Calculated properties

NbTaW₄ in Cmmm, #65; PET-OMAD-S (machine-learned potential); enthalpy of formation: -0.06 eV per atom
LaPtP in P6̄m2, #187; PET-OMAD-S (machine-learned potential); enthalpy of formation: -1.45 eV per atom